When interstitial Pt in HfZrO4 (P21) (an ordered alloy) is calculated with r2SCAN meta-GGA (remark: the guest may have taken a host atom's site), the shortest Pt–Hf separation, defect charge -2 is 2.41 Å and the shortest Pt–Hf separation, defect charge -3 is 2.40 Å.